DFT results

compound, symmetry, case, method, remark, result, experimental value
Rb2AgYF6, Fm-3m, -, DFT-r2SCAN, -, mean atomic volume 19 Å³ per atom, -
Mg2Cd5Te7, R3m, +1.5% biaxial strain in the (0001) plane, DFT-PBEsol, -, computed band gap 0.9 eV, -
ordered Ta₃Ga₀.₅Al₀.₅, #187, -, DFT-HSE06, doubtful: it includes the strain energy of another functional's geometry, E_f -0.1 eV/atom, -
Cu3ScAl2Se6, C2, -, r²SCAN0, -, computed band gap 3.4 eV, -
Fe₃Al, #139, "spin-polarized, FM", LDA (VWN), -, mean density of states in a window of roughly ±0.2 eV centred on EF 1.099 states/eV per atom; near-EF spin polarization -16.39 %; max. atomic spin moment ms 2.265 μB, "Fe3Al (DO3, Fm-3m): ordered moment = 2.18 μB (for Fe, 300 K, Fe_II site, spin moment, corrected to perfect atomic order)"
C₇H₉NO₂S, #1, -, HSE06+D3(BJ), -, computed band gap 5.1 eV, -
Sr₂RhAl, #160, -, PET-OMat-S (machine-learned potential), -, E_f -0.4 eV/atom, -
Pt3Pd2In, Fddd, -, DFT-PBEsol, -, mean atomic volume 15 Å³ per atom, -